r²SCAN+rVV10 gives triclinic Os3C5O5Br7 [P1, #1] an atomic volume of 22.3 Å^3/atom. r2SCAN gives tetragonal NaNiF2 [P4/mmm, #123] an E_f of -2.01 eV atom⁻¹. PBE gives hexagonal YAuSi [P63mc, #186] a net spin moment of 0.00 μB per atom. HSEsol predicts that RbCdP [I41md] has a theoretical smallest valence-to-conduction band separation at the same k-point of 0.50 eV, a D_calc of 4.61 g/cm³ and a ΔE vs. competing phases of 157 meV/atom.